Calculated properties

beta-Ga2O3 (C2/m), interstitial Li, in its lowest form at each charge
functional: HSE06
remark: not checked against measurements
minimum principal component of the elastic dipole tensor, charge state +1, Fermi level at the valence band maximum (positive for expansion): 0.9 eV
median eigenvalue of Pij for q = +1 and EF = Ev (positive = lattice expansion): 4.7 eV
largest eigenvalue of the defect force-dipole tensor at charge +1, with the Fermi level at the valence band edge (positive when the defect expands the lattice): 10.9 eV

4H-silicon carbide, interstitial F next to a vacancy on the Si sublattice, 4H polytype, charge -1, spin 1, on the hexagonal site of Si, about Cs symmetry, nucleus: F with 1 C at 1.43 Å, part of the defect, 2.41 Å from the atom with the most spin
functional: PBEsol on HSE06 geometries
remark: in a test radical the isotropic part was over 25% off the all-electron value
isotropic part of the fluorine-19 hyperfine coupling: -46.2 MHz
¹⁹F axial hyperfine parameter (A∥ − a_iso)/2: -37.4 MHz

As(OEt)3 adsorbed on α-cristobalite SiO2(101) with 4.9 single silanols per nm², coverage 0.61 per nm², intact
functional: r2SCAN+rVV10
net charge of the adsorbed species by Bader partitioning: 0.08 e
adsorption-induced vacuum level shift: -0.70 eV

Ru(0001) slab with an ordered (2×2) overlayer of O adatoms in threefold hcp positions (¼ monolayer), Sn atom (bonded to 4 N, and to 2 Ru of the surface) of intact adsorbed Sn(NMe2)4, surface coverage 0.99 nm⁻²
functional: r2SCAN ΔSCF on r2SCAN+rVV10 geometries
remark: its lab check passed, but had no case like this; its calibration, in a metal, may not carry over; at best metastable, as a reacted form is lower; a bond of the surface opens
Sn 3d5/2 core-level binding energy (CLBE, Fermi-level reference, aligned to one measured peak): 485.06 eV